First-principles data

Calculations on dilute-limit Si incorporation in Ta<sub>3</sub>B<sub>2</sub> in #127 with r²SCAN yield a B-site substitutional solution enthalpy of Si of -1.15 eV, a solution energy of Si on the B site at saturation of 0.97 eV and a volume change per Si atom substituting for B of 8.0 Å³.